Calculated properties

When Ta2Sn2O9 (No. 10) (temperature: 300, grain: 20) is calculated with hybrid DFT (HSE06), the κ_L along c at 300 K (HSE06, phonon BTE) is 5.35 W m⁻¹ K⁻¹.

We ran r2SCAN+rVV10 on CsAg4InSnAs4Se12 (I-4) and found that its ΔH_f is -0.3 eV per atom.

When Ni8Co(3 0 1) surface (No. 139) is calculated with DFT (r2SCAN), the WF is 4.9 eV.

We ran DFT (r2SCAN) on Ti3Ta2N4 (P-3m1) and found that its density is 9.62 g/cm^3, its energy above the lowest-energy combination of other phases is 30 meV atom⁻¹, its atomization energy per atom is 7.07 eV per atom and its electronic density of states at the Fermi level N(E_F) is 0.38 per eV per atom.

When Ga2Ge2SeS (P3m1) is calculated with r2SCAN+D4, the compression modulus is 39 GPa.

We ran r2SCAN+rVV10 on CsAu2 (Pmma) and found that its mean atomic volume is 34 Å3/atom.

When BeFeGe (No. 107) is calculated with hybrid DFT (HSE06), the calculated band gap E_g is 1.2 eV.

When SnMnCo2(2 1 0) surface (No. 225) is calculated with DFT (r2SCAN), the WF is 4.2 eV.

We ran derived from displacements and Berry phases for the dielectric response (r2SCAN+U) on columbite-type V2MnO6 and found that its average polar-mode frequency ⟨ω⟩ is 250 cm⁻¹.

When MgZnNi3O8 (R-3m) is calculated with r2SCAN+U, the mean atomic volume is 11 Å3/atom.

We ran Boltzmann equation in PET-MAD, on a structure that the potential relaxed and DFT didn't on IrGaSi (Aea2) (temperature: 300) and found that its average lattice thermal conductivity at 300 K from the Boltzmann transport equation with a machine-learned potential is 4.40 W m⁻¹ K⁻¹, its largest eigenvalue of the κ_l tensor at 300 K (MLIP + BTE) is 4.58 W m⁻¹ K⁻¹, its κ_L along the lowest-κ direction at 300 K (MLIP, BTE) is 4.30 W m⁻¹ K⁻¹, its κ_ph anisotropy ratio (max/min, 300 K, MLFF + BTE) is 1.06, its isotropic average of κ_l at 300 K in the absence of isotopic disorder (MLFF-based Boltzmann transport calculation) is 4.42 W m⁻¹ K⁻¹ and its mean relative phonon linewidth at 300 K (BTE, machine-learning potential) is 1.10 %.

When Zr2ScMgN4 (No. 119) is calculated with r2SCAN, from the optical spectrum, the free-carrier plasma energy is 4.71 eV.

When Ca7Ge4Cl28 (P-1) is calculated with DD-r2SCANH with spin-orbit coupling, the lowest direct band-to-band transition energy minus band gap in DD-r2SCANH is 0.01 eV.

We ran DFT (r2SCAN) on CoVGe (No. 216) and found that its mean atomic volume is 14 Å3/atom.

We ran r2SCANh on CeBi6O12 (P1) and found that its calculated E_g^dir is 2.34 eV, its calculated band gap in the presence of spin-orbit coupling is 2.18 eV, its density is 8.90 g/cm^3 and its energy above the lowest-energy combination of other phases is 40 meV atom⁻¹.

We ran DFT (r2SCAN) on Ga7Fe16Sc6Si (No. 225) and found that its largest atomic magnetic moment is 2.88 Bohr magnetons, its μ_0M_s is 1.08 T, its absolute value of the spin polarization at E_F is 23 % and its ferromagnetic stabilization energy relative to the lowest competing magnetic order is 6 meV per magnetic atom.

When ZrY5N4F4 (No. 10) is calculated with r2SCAN+D4, the ΔH_f is -2.8 eV per atom.

When Ni2Te (No. 194) is calculated with DFT (r2SCAN), the v_F (rms) is 4.91 10⁵ m/s, the a-axis plasma energy ħω_p is 5.61 eV, the plasma frequency along the b axis is 5.61 eV and the unscreened plasma frequency along c is 5.76 eV.

We ran r2SCAN with the gap of HSE06, with independent particles on LiSrPbReO6 (R3) and found that its 248 nm k value of the film is 1.37 and its optical constant n of the film at a wavelength of 248 nm is 1.73.

When Nb2TaTl2S6 (No. 155) is calculated with r2SCAN+rVV10, the majority-minus-minority spin polarisation of the current is 0.00 %, the v_F (rms) is 3.70 10⁵ m/s, the lowest plasma frequency ω_p along any direction is 0.24 eV, the ρ × λ is 42.9 10⁻¹⁶ Ω m², the resistivity times electron mean free path along the axis where the product is smallest is 28.7 10⁻¹⁶ Ω m² and the ω_p (maximum over directions) is 2.55 eV.

We ran AMSET without the carriers' screening of phonons (r2SCAN's bands fitted to HSE06's, with spin-orbit coupling) on Tl2SiTe3 (No. 2) (temperature: 600, bands: hse06, carriers: electrons, doping: 19) and found that its AMSET-predicted Seebeck coefficient α at 600 K for 10¹⁹ cm⁻³ electron doping is -422 μV K⁻¹, its AMSET power factor at 600 K and optimal electron doping is 7.5 μW/(cm K²), its peak n-type thermoelectric power factor S²σ at 600 K along the most favorable axis, from AMSET is 13.3 μW/(cm K²), its best-to-worst-axis S²σ ratio at 600 K from AMSET, at the electron concentration that maximizes the best-axis S²σ is 3.4 and its peak n-type ZT at 600 K with an assumed lattice thermal conductivity is 0.37.

We ran DFT (r2SCAN) on TiMo2C3 (R-3m) and found that its compression modulus is 331 GPa.

We ran hybrid DFT (HSE06) on Si11As7 (No. 10) and found that its calculated E_g^dir is 1.50 eV.

We ran r2SCAN+rVV10 on InZn(11-22) surface (No. 194) and found that its surface formation energy is 0.8 J m-2.